transition-state theory on rev-vdW-DF2//r2SCAN+rVV10 predicts that the reaction [C6H13S]* + Ru(tmm)(CO)3 → [C6H13S]Ru(tmm)(CO)2* + CO (Ru(tmm)(CO)3 = tricarbonyl(trimethylenemethane)ruthenium) at a full inhibitor layer of hexanethiol (bound by HexSH → C6H13S* + ½ H2; 5.6 per nm²) on bare TiN(100) surface (at a gas pressure of 10 Pa, in a 1.78 nm² simulation cell) (remark: not checked against measurements; from a constrained structure, not a true saddle; its electronic state is in doubt; the final products' energy is unknown; with estimated vibrations) has a log10 of the net rate per site in s⁻¹, ignoring competing reactions (150 °C) of -82.3, a log10 of the net rate per site in s⁻¹, ignoring competing reactions (250 °C) of -67.0 and a log10 of the net rate per site in s⁻¹, ignoring competing reactions (350 °C) of -56.6.
TASK gives interstitially incorporated H close to where the Al$_2$O$_3$ film meets the 4H-SiC(0001) substrate (2.0 Å into the amorphous Al2O3 from interface 1, the Si face, (0001), of 4H-SiC against Al2O3, bonded to 1 O at charge +1, bonded to 2 Al at charge -1) (remark: one site in one model; the same calculation in HSE06 missed its lab check) a transition level above valence band of 4H-SiC (+1/-1) of 2.05 eV.
PBEsol on rescaled r2SCAN geometries gives the C–vacancy complex in Rh (Fm-3m, cubic) (exposed to CH$_4$ and H$_2$ at 1 bar each, equilibrium vacancy population, compound formation suppressed) (remark: not checked against measurements) a log10 of the solubility in C atoms per host atom (100 °C) of -40.4, a log10 of the solubility in C atoms per host atom (400 °C) of -19.7 and a log10 of the solubility in C atoms per host atom (800 °C) of -9.9.
transition-state theory with Eckart tunneling on ωB97M-V//ωB97X-D3(BJ) gives the gas-phase ligand exchange Zn(CH3)2 + SiH3N(CH3)2 → Zn(N(CH3)2)(CH3) + SiH3CH3 (remark: not checked against measurements) a log10 of the reaction probability per collision (100 °C, high-pressure limit) of -17.7, a log10 of the reaction probability per collision (200 °C, high-pressure limit) of -15.2, a log10 of the reaction probability per collision (300 °C, high-pressure limit) of -13.6 and a log10 of the reaction probability per collision (400 °C, high-pressure limit) of -12.4.
B3LYP-D4/C-PCM with no outer waters predicts that [Sc(C$_2$O$_4$)(H$_2$O)$_5$]⁺(aq) (capped trigonal prismatic, singlet, ligand bound by 2 carboxyl O; ligand, in any protonation state: oxalate) has a highest harmonic wavenumber of 3843 cm-1.
ωB97M-V//ωB97X-D3(BJ) (ωB97X-V for some structures) predicts that the gas-phase reaction MoOF4 + SiH3OH → Mo(OSiH3)(OH)F4 (second reactant: a molecular model of a lone silanol, in its smallest model; surface modeled: silica) has a Eckart tunneling factor at the highest transition state (100 °C) of 3.7, a Eckart tunneling factor at the highest transition state (200 °C) of 2.2, a Eckart tunneling factor at the highest transition state (300 °C) of 1.7 and a Eckart tunneling factor at the highest transition state (400 °C) of 1.4.
PBE0-D3(BJ)//ωB97X-D3(BJ) gives the gas-phase dissociation PH2(NH2) → PH(NH2) + H (remark: not checked against measurements; a structure keeps a stray imaginary mode) a bond dissociation energy at 0 K of 3.04 eV.
r2SCAN predicts that polar orthorhombic (Pca21) ZrO2 with Sc on 6.25% of the cation sites and V on 6.25% of the cation sites (stress-free, one quasi-random Zr28Sc2V2O64 cell, single domain, axis 1 the long one and 3 along the polarization as counted from fluorite) (remark: not checked against measurements) has a piezoelectric constant e33 of -1.80 C/m², a piezoelectric constant e31 of -2.31 C/m², a piezoelectric constant e32 of -2.26 C/m², a piezoelectric constant e15 of -0.48 C/m² and a piezoelectric constant e24 of 0.69 C/m².